orthorhombic Y3RuO7 (C2221, no. 20)
functional: r²SCAN
magnetic moment: 0.0 μB/atom

trigonal BiAlTeO6 (P312, no. 149)
functional: PBEsol
density: 6.80 g/cm³
E_hull (compound itself excluded from the hull): -19 meV atom⁻¹

KNa2GdBr6 (R3)
functional: r²SCAN+rVV10
compression modulus: 20 GPa

tetragonal Ga2SnTe (I-42d, no. 122)
functional: HSE06
calculated E_g^dir: 0.70 eV

triclinic AgH2As3O9 (P-1, no. 2)
functional: HSE06
calculated band gap E_g: 2.7 eV

orthorhombic CdBe2S3 (Fdd2, no. 43)
functional: HSE06
calculated band gap E_g: 4.0 eV

tetragonal TaV2 (I4/mmm, no. 139), (110) slab, slab: large
functional: the study of adsorption in BEEF-vdW (on RPBE's structures)
BEEF-vdW ensemble standard deviation of the CO adsorption energy: 0.30 eV

tetragonal Li2ZnSiTe4 (I-42m, no. 121)
functional: HSE06
calculated band gap E_g: 1.8 eV

orthorhombic ordered Sc0.25Al0.75N (Amm2, no. 38), magnesium-on-scandium substitution (Mg_Sc)
functional: the study of a defect (r²SCAN, against HSE06's band edges)
E_f(defect) at E_F = (E_V + E_C)/2 for the most favorable chemical potentials: -0.16 eV

tetragonal Cs2UO4 (I4/mmm, no. 139)
functional: r²SCAN+rVV10
shear modulus: 26 GPa
Young's modulus: 67 GPa

ScGe (Cmcm)
functional: r²SCAN
Wulff shape elongation: 1.03
flatness of the equilibrium crystal habit: 1.07
largest {hkl} Wulff area fraction: 70 %
Wulff-averaged surface energy: 1.086 J/m²
formation energy of a 5 nm nanoparticle: -0.717 eV/atom
sphericity of the Wulff shape: 0.87

orthorhombic AgHg2BS4 (Pmn21, no. 31), germanium-on-sulfur substitution (Ge_S)
functional: the study of a defect (r²SCAN, against HSE06's band edges)
E_f(defect) at E_F = (E_V + E_C)/2 for the most favorable chemical potentials: 1.91 eV
defect formation energy at mid-gap on the lowest-energy site under the most favorable growth conditions: 1.91 eV

hexagonal Ni2BiTe (P-6m2, no. 187)
functional: r²SCAN+rVV10
remark: with most of the surface rearranged
Wulff shape elongation: 1
flatness of the equilibrium crystal habit: 1.36
Wulff-averaged surface energy: 0.763 J/m²
formation energy of a 5 nm nanoparticle: 0.004 eV/atom
sphericity of the Wulff shape: 0.95

orthorhombic Ba2SnSb3 (Pnma, no. 62)
functional: r²SCAN+rVV10
formation energy per atom: -0.8 eV/atom

tetragonal Y2Be2SiO7 (P-421m, no. 113), (301) slab
functional: r²SCAN
surface energy σ: 1.6 J/m²

monoclinic BaAu2Zn3 (C2/m, no. 12)
functional: r²SCAN
shear modulus: 15 GPa
Young's modulus: 41 GPa

KCuIn2Se4 (Cmcm), (001) surface
functional: r²SCAN+rVV10
ionization potential: 5.2 eV

Zn3BeO4 (I-42m), (102) surface
functional: r²SCAN
ionization potential: 6.3 eV

MgHgZn2Se4 (I-42m), (103) surface
functional: r²SCAN
surface energy σ: 0.5 J/m²

rhombohedral Ag8Nb(BC4N4)7(CN)4 (R3, no. 146)
functional: HSE06
calculated band gap E_g: 2.8 eV

hexagonal InAlSe3 (P61, no. 169)
functional: r²SCAN+rVV10
formation energy per atom: -0.8 eV/atom

trigonal Ni7RuO16 (P-3m1, no. 164)
functional: r²SCAN+U+rVV10
shear modulus: 50 GPa
Young's modulus: 125 GPa

triclinic TlBi4Cu3W8O32 (P-1, no. 2), (013) slab
functional: r²SCAN
surface energy σ: 0.4 J/m²

tetragonal SrYPd2 (P4/mmm, no. 123), (110) slab
functional: r²SCAN+rVV10
surface energy σ: 1.0 J/m²